Simulation summary

* Na2YNpSe4 in P2/m: r²SCAN+rVV10 formation energy -1.86 eV/atom
* RbK4Np3O12 in Im-3m: r2SCAN formation energy -2.67 eV/atom
* BaSr<sub>4</sub>Pt in C2/c, No. 15: r2SCAN formation energy -0.38 eV/atom
* TlCaErBr<sub>6</sub> in P-31c, No. 163: r²SCAN+rVV10 formation energy -1.92 eV/atom
* Ba<sub>2</sub>Sr<sub>6</sub>PtIn in Fm-3m, No. 225: r2SCAN formation energy -0.30 eV/atom
* titanium diantimonide (TiSb<sub>2</sub>) in Pnma, No. 62: r2SCAN formation energy -0.35 eV/atom
* MgHf<sub>3</sub>Rh<sub>4</sub> in R-3m, No. 166: r2SCAN formation energy -0.90 eV/atom
* Sc<sub>2</sub>RuSnC in P4/mmm, No. 123: r2SCAN formation energy -0.58 eV/atom